CaTiV(PO4)3 [Cc]; r2SCAN+U; magnetic moment at the V site: 1.51 μ_B
LuYCr2O8 [F222]; r2SCAN+U; Cr–O nearest-neighbor distance: 1.69 Å; Lu–O nearest-neighbor distance: 2.27 Å; Y–O nearest-neighbor distance: 2.29 Å
CuZn(SO4)2 [C2/m]; DFT-r2SCAN; ΔE_hull: 17 meV per atom; cohesive energy (E_coh): 4.22 eV per atom; density ρ: 4.00 g/cm³
Cu2ZnSiTe2S2 [C2]; DFT-HSE06; calculated Eg^dir: 1.78 eV; calculated Eg^SOC: 1.67 eV; calculated minimum vertical band gap in the presence of SOC: 1.67 eV
YRhSn [Pnma]; DFT-r2SCAN; average Y Bader charge: 1.68 e; average Rh Bader charge: -1.31 e; average Sn Bader charge: -0.37 e
Ba3ZnFe2O9 [P-3m1]; DFT-HSE06; max. abs. magnetic moment per Fe atom (within atomic spheres): 3.10 μ_B
Y2PtCuGa4 [Amm2]; DFT-r2SCAN; interband imaginary permittivity ε″ at 3 eV: 15; interband imaginary permittivity ε″ at 5 eV: 9.8
MgMoRu2 [P4/mmm]; DFT-r2SCAN; interband imaginary permittivity ε″ at 0.5 eV: 45; interband imaginary permittivity ε″ at 0.75 eV: 23; interband imaginary permittivity ε″ at 1 eV: 28; interband imaginary permittivity ε″ at 1.25 eV: 39; interband imaginary permittivity ε″ at 1.5 eV: 33; interband imaginary permittivity ε″ at 2 eV: 35
MgZr2Cu [P4mm]; DFT-r2SCAN; shear modulus G: 43.2 GPa; modulus of elasticity: 109 GPa; Poisson's ratio (μ): 0.26; density ρ: 5.63 g/cm³; bulk modulus (K): 76.9 GPa; universal anisotropy index A^U: 0.31
stringhamite (CaCuSiO4·H2O); DFT-HSE06; max. abs. magnetic moment per Cu atom (within atomic spheres): 0.74 μ_B
La2Cu2SnGe [P-6m2]; DFT-r2SCAN; ħω_p: 2.02 eV; root-mean-square Fermi velocity: 4.10 ×10⁵ m/s; ρ·λ: 56.4 ×10⁻¹⁶ Ω m²; min. plasma freq.: 0.83 eV; maximum Drude plasma frequency: 2.41 eV; resistivity × MFP along the best axis: 41.7 ×10⁻¹⁶ Ω m²
RbCo2SnCl8 [R-3]; r2SCAN+U+rVV10; electron effective mass in the ab plane: 1.5 m_e; electron effective mass along [001]: 6.0 m_e
Ba4AuS3 [Pmmm]; r2SCAN+rVV10; magnetic moment at the Au site: 0.04 μ_B
CaCe2Se4 [I-42d]; r2SCAN+rVV10; m*_DOS (electrons): 26 m_e; effective density of states in the conduction band at 300 K: 3.4e+21 cm⁻³; spacing of the two lowest conduction bands in the spin channel of the CBM: 0.00 eV; valence-band density-of-states effective mass: 26 m_e; effective valence band density of states (300 K): 3.4e+21 cm⁻³; energy offset ΔE to the next same-spin valence band: 0.00 eV
RbIrF6 [R-3m]; DFT-r2SCAN; largest sphere-integrated spin magnetic moment: 0.91 μ_B
NiZnSi [Pnma]; DFT-r2SCAN; ΔEf: -0.26 eV per atom
Ti4Ni2Zn5 [P2/m]; DFT-r2SCAN; occupation n_3d per Ti atom: 3.2; centroid of the occupied Ti 3d PDOS (EF = 0): -1.65 eV; occupation n_3d per Ni atom: 8.8; centroid of the occupied Ni 3d PDOS (EF = 0): -2.38 eV; occupation n_3d per Zn atom: 9.9; centroid of the occupied Zn 3d PDOS (EF = 0): -7.40 eV
C6H5BrN2O [P21/c]; r2SCAN+rVV10; bulk modulus: 13 GPa
SrCa3Zn4 [P4/mmm]; DFT-r2SCAN; V/N: 25.6 Å^3/atom
Ti2GeO6 [Ibam]; DFT-r2SCAN; Ge quadrupolar coupling magnitude: 2.00 MHz; highest ν_NQR(Ge): 0.323 MHz
Mo2MnGaN [P4/mmm]; DFT-r2SCAN; D(EF): 0.52 per eV per atom
LaAgGeTe3 [P21/m]; r2SCAN+rVV10; m*_DOS (electrons): 0.87 m_e; effective density of states in the conduction band at 300 K: 2e+19 cm⁻³; gap to the next-higher conduction band: 0.00 eV; hole effective mass mh*: 0.57 m_e; valence-band density-of-states effective mass: 0.81 m_e; effective valence band density of states (300 K): 1.8e+19 cm⁻³
CaZrTi2O7 [C2]; DFT-r2SCAN; calculated VBM–CBM gap: 4.20 eV
iodine chloride [P21/c]; DFT-HSE06; calculated VBM–CBM gap: 2.69 eV
Li3MnTaO6 [C2]; DFT-HSE06; calculated Eg^dir: 4.00 eV; calculated Eg^SOC: 3.79 eV
orthorhombic samarium(III) fluoride; DFT-r2SCAN; m*_DOS (electrons): 5.4 m_e; effective density of states in the conduction band at 300 K: 3.1e+20 cm⁻³; gap to the next-higher conduction band: 0.00 eV; hole effective mass mh*: 10 m_e; valence-band density-of-states effective mass: 22 m_e; effective valence band density of states (300 K): 2.5e+21 cm⁻³
K3Re2NCl10 [I4/mmm]; r2SCAN+rVV10; occupation n_3p per K atom: 6.0; centre of gravity of the occupied K 3p states with respect to the top of the valence band: -12.32 eV; occupation n_5d per Re atom: 4.8; centre of gravity of the occupied Re 5d states with respect to the top of the valence band: -3.54 eV; occupation n_2p per N atom: 3.6; centre of gravity of the occupied N 2p states with respect to the top of the valence band: -4.55 eV
CuCo4GaS8 [F-43m]; DFT-r2SCAN; occupation n_4p per Ga atom: 1.7; occupation n_3p per S atom: 4.6; centre of gravity of the occupied S 3p states with respect to the top of the valence band: -3.86 eV
Mg3PdGa [Pm]; DFT-r2SCAN; interband imaginary permittivity ε″ at 3 eV: 8.8; interband imaginary permittivity ε″ at 5 eV: 3.6
YSc3Ag2 [Pmc21]; DFT-r2SCAN; 4d-projected local density of states at the Fermi level per eV per yttrium atom: 0.97; 3d-projected local density of states at the Fermi level per eV per scandium atom: 0.79; 4d-projected local density of states at the Fermi level per eV per silver atom: 0.048
SrAg4Al6 [P-6m2]; DFT-r2SCAN; ħω_p: 4.38 eV; root-mean-square Fermi velocity: 7.35 ×10⁵ m/s; ρ·λ: 21.7 ×10⁻¹⁶ Ω m²; min. plasma freq.: 3.66 eV; maximum Drude plasma frequency: 5.54 eV; resistivity × MFP along the best axis: 14.2 ×10⁻¹⁶ Ω m²
HgMoCl5 [P-1]; r2SCAN+U+rVV10 shifted to the HSE06 gap; refractive index at 39° from [001] at a wavelength of 589 nm: 1.93; index of refraction at 589 nm along a principal axis tilted 36° from b: 1.96; n(589 nm) at 24° from the a axis: 2.22